Task: estimate the HSE06 result for K3Ac2CdO6 (C2/m).
Answer: largest unsigned sphere-projected magnetic moment among oxygen sites 0.36 Bohr magnetons

Task: estimate the HSE06 result for Na3HgF6 (R3).
Answer: largest unsigned sphere-projected magnetic moment among mercury sites 0.34 Bohr magnetons and largest unsigned sphere-projected magnetic moment among fluorine sites 0.13 Bohr magnetons

Task: estimate the HSE06 result for Rh2SbO6 (P42/mnm).
Answer: largest unsigned sphere-projected magnetic moment among rhodium sites 0.50 Bohr magnetons

Task: estimate the HSE06 result for LiCr3Cl8 (R-3m).
Answer: largest unsigned sphere-projected magnetic moment among chromium sites 3.59 Bohr magnetons

Task: estimate the HSE06 result for Ba2RhHfO6 (Fm-3m).
Answer: largest unsigned sphere-projected magnetic moment among rhodium sites 0.63 Bohr magnetons

Q: What does HSE06 give for CaAg6F12 (P-1)?
A: The largest unsigned sphere-projected magnetic moment among silver sites is 0.59 Bohr magnetons and the largest unsigned sphere-projected magnetic moment among fluorine sites is 0.17 Bohr magnetons.

Q: What does HSE06 give for Mo2SbO8 (C2/m)?
A: The largest unsigned sphere-projected magnetic moment among molybdenum sites is 0.20 Bohr magnetons.

Q: What does HSE06 give for CuFe2F8·2H2O (C2/c)?
A: The largest unsigned sphere-projected magnetic moment among iron sites is 4.10 Bohr magnetons and the largest unsigned sphere-projected magnetic moment among copper sites is 0.81 Bohr magnetons.

Task: estimate the HSE06 result for BaPtIO6 (P312).
Answer: largest unsigned sphere-projected magnetic moment among oxygen sites 0.13 Bohr magnetons

Task: estimate the HSE06 result for Cr(SO4)2 (R3).
Answer: largest unsigned sphere-projected magnetic moment among chromium sites 2.58 Bohr magnetons and largest unsigned sphere-projected magnetic moment among oxygen sites 0.20 Bohr magnetons

Q: What does HSE06 give for Ba2PdInO6 (Fm-3m)?
A: The largest unsigned sphere-projected magnetic moment among palladium sites is 0.36 Bohr magnetons.

Task: estimate the HSE06 result for CsCd2F6 (P-31m).
Answer: largest unsigned sphere-projected magnetic moment among fluorine sites 0.21 Bohr magnetons and largest unsigned sphere-projected magnetic moment among cadmium sites 0.10 Bohr magnetons

Task: estimate the HSE06 result for Rb5P2Br2 (Cmce).
Answer: largest unsigned sphere-projected magnetic moment among phosphorus sites 0.14 Bohr magnetons

Q: What does HSE06 give for LiNiRhO4 (Imma)?
A: The largest unsigned sphere-projected magnetic moment among nickel sites is 1.07 Bohr magnetons, the largest unsigned sphere-projected magnetic moment among rhodium sites is 0.66 Bohr magnetons and the largest unsigned sphere-projected magnetic moment among oxygen sites is 0.11 Bohr magnetons.

Task: estimate the HSE06 result for Cs2LiNiCl6 (P-3m1).
Answer: largest unsigned sphere-projected magnetic moment among nickel sites 1.24 Bohr magnetons

Task: estimate the HSE06 result for CaMn2AsO4 (C2).
Answer: largest unsigned sphere-projected magnetic moment among manganese sites 4.09 Bohr magnetons